Simulation summary

With r2SCAN, we obtain for EuNbF6 (P-1) a crystal density of 5.69 g/cm^3, a ΔE vs. competing phases of 72 meV per atom and an E_coh per atom of 5.31 eV per atom.